Compound & Space group & Case & Method & Remark & Result \\
\hline
Ge dangling bond back-bonded to two Ge and one O near the GeO2/Ge(001) interface & - & 0.9 Å into the Ge from interface 1, total charge 0, reaction: Ge-H + HF → Ge-F + H2 & r2SCAN & one path at one site in one model; not checked against measurements & IS energy vs. isolated neutral passivated site + HF(g) -0.19 eV; energy at the top of the reaction barrier, taking the isolated uncharged passivated site plus HF in vacuum as zero 1.37 eV; final-state energy minus the summed energies of the separate neutral passivated site and gas-phase HF molecule -0.27 eV; ΔE(∞), reactants and products each at infinite separation -0.39 eV \\
molybdenite (moly disulfide) & P63/mmc & C_S–Cl_S center, 2H polytype, at the measured lattice, charge -1, C3v symmetry, local vibrational mode: the 2nd highest of 2 & r2SCAN & - & fraction of the mode's kinetic energy localized on the defect's C atom 0.89; maximum kinetic energy distribution (KED) fraction among the 3 molybdenum atoms 1.99 Å from the defect's carbon 0.03; 2nd largest fractional contribution to the mode kinetic energy among the 3 Mo neighbours 1.99 Å away from the C of the defect 0.03; fraction of the mode's kinetic energy on a Mo atom 1.99 Å from the defect's C atom (3rd largest fraction among 3 such atoms) 0.03; squared amplitude of the normalized mass-weighted eigenvector on a Cl atom close to the defect 0.03; vibration angle of the defect's C atom with respect to the c-axis 1 degrees \\
Pt(111)/wz-Al0.67Sc0.33N(0001)/Pt(111) heterostructure under short-circuit conditions & - & 8 cation planes thick, ordered alloy with zigzag chains of the rarer cation, fcc Pt strained to fit the film, single domain, with 1 N added for each outermost cation at its top interface, polarized toward the top interface & HSE06 band edges on the r2SCAN+rVV10 line-up & this method missed its lab check & electron Schottky barrier height with polarization pointing away from the interface 2.10 eV; φBn at the interface where P points from the film into the electrode 2.08 eV; hole Schottky barrier height with polarization pointing away from the interface 2.05 eV; hole injection barrier at the electrode to which the polarization points 2.06 eV \\
germanium Ge-Ge bond oxidation (aqueous, oxidizer H2O2, cluster model Ge(GeH3)3-GeH3) & - & 3 further explicit waters, etchant at 1 mol/L, one-step oxidation & ωB97M-V/C-PCM//B3LYP-D4 & this method missed its lab check; probably too high, as this functional overestimates saddles with a long O-O bond & Gibbs energy of the transition state relative to the separated reactants (2 Ge-O bonds form, Ge-Ge breaks, O-O breaks and H transfer, 25 °C) 183.1 kJ/mol \\
acac-release step SiHOC(CH3)(CHC(CH3)(O))* ⟶ acac* + SiH* at the Rh(111) surface & - & acac: acetylacetonate & r2SCAN+rVV10//rev-vdW-DF2 & not checked against measurements; the slab's lower magnetic state isn't used & reaction energy for separately adsorbed reactants and products 0.32 eV \\
amorphous SiO2 with 4.1 OH/nm² & - & reaction O-H* + Hf(NEtMe)4 → O-Hf(NEtMe)3* + HNEtMe (Hf(NEtMe)4 = tetrakis(ethylmethylamido)hafnium) at a full inhibitor layer of bis(dimethylamino)dimethylsilane (bound by SiMe2(NMe2)2 + H* → SiC4H12N* + C2H7N; 2.1 per nm²), 1.45 nm² cell & r2SCAN+rVV10 & not checked against measurements; from a constrained structure, not a true saddle; one patch of a glass that a learned potential made; the slab has a lower form & ETS − E(separated reactants) 0.04 eV; activation barrier relative to the adsorbed state 0.83 eV \\
Si (elemental silicon) & Fd-3m & periodically ordered alloy containing 1 Ge_Si per 16 Si lattice sites, neutral Si15Ge cell of symmetry F-43m, in shear on (111) along [11-2], other stresses relaxed & HSE06 on r2SCAN geometries & not checked against measurements; a rough estimate, from a coarse k-mesh; earlier instabilities weren't tested & ideal shear strength τ_max (estimated at the strain where the r2SCAN stress peaks) 9.64 GPa \\
short-circuited Mo(111)/Hf0.5Zr0.5O2(111)/Mo(111) capacitor with the film in the ferroelectric Pca2_1 phase & - & 6 cation planes thick, ordered alloy, bcc Mo strained to fit the film, abrupt single-domain model, polarization counted from cubic fluorite & TASK on r2SCAN+rVV10 geometries & not checked against measurements; the electrode is strained by up to 7.2% & out-of-plane electric field in the film (negative when opposite to the polarization) 2.5 MV/cm \\